* Ru<sub>5</sub>Al<sub>6</sub>Ge (Immm, no. 71): DFT (r2SCAN) unscreened free-carrier plasma energy ħω_p 3.86 eV, minimum principal-axis bare plasma energy ħω_p,min 3.51 eV, lowest plasmon frequency 22.39 eV, solar absorptance α<sub>s</sub> (opaque) 47 %, visible light transmission (VLT) through a 10 nm film 25 %, spectral width of the indefinite-permittivity range 0.00 eV
* Ca<sub>2</sub>AuGe (P2<sub>1</sub>/m, no. 11): DFT (r2SCAN) unscreened free-carrier plasma energy ħω_p 2.60 eV, minimum principal-axis bare plasma energy ħω_p,min 1.58 eV, lowest plasmon frequency 11.71 eV, quasi-static Q<sub>LSPR</sub> (−ε<sub>1</sub>/ε<sub>2</sub>) at 633 nm 0.15, solar absorptance α<sub>s</sub> (opaque) 50 %, visible light transmission (VLT) through a 10 nm film 33 %